Simulation summary

Zr<sub>5</sub>Te<sub>4</sub>(001) surface [#87], 7.6 Å slab by r2SCAN+SOC (remark: doubtful: it includes the strain energy of another functional's geometry) -> surface energy γ 1.18 J/m²
InPd<sub>6</sub>Ti [#123] by hybrid DFT (HSE06) -> density of states within about 0.4 eV of the Fermi energy 0.253 states/eV per atom
Mg<sub>3</sub>CaC<sub>6</sub> [#6] by TASK -> electron effective mass m* 0.59 m0
Zr<sub>3</sub>As<sub>2</sub>, (001) film, around 10 angstroms thick, outermost zirconium swapped out for titanium by hybrid DFT (HSE06) -> density of states within about 0.2 eV of the Fermi energy 0.415 states/eV per atom, spin polarization ratio near the Fermi energy -7.84 %, highest spin moment of any atom 0.955 Bohr magnetons